Calculated properties

RPBE//r²SCAN+rVV10 run on Cu(100) slab, initially bare, with H surface coverage of 7.9 atoms per square nanometre, removal of one surface atom as Cu(g), lateral cell area of 1.01 nm² (remark: not checked against measurements; a rebuilt layer, which a real surface needn't reach; an upper bound) finished: removal energy of the most easily removed site found, with surface species providing any ligands = 3.16 eV
scalar-relativistic PBE0 run on S–Cs pair (neutral atoms, isolated), classical trajectories on the repulsive branch of the lowest potential curve found, at the stated c.m. energy (remark: not checked against measurements) finished: momentum transfer cross-section σ_mt at a collision energy of 100 eV = 4.80 Å², momentum transfer cross-section σ_mt at a collision energy of 300 eV = 2.83 Å², momentum transfer cross-section σ_mt at a collision energy of 1000 eV = 1.38 Å², momentum transfer cross-section σ_mt at a collision energy of 3000 eV = 0.657 Å²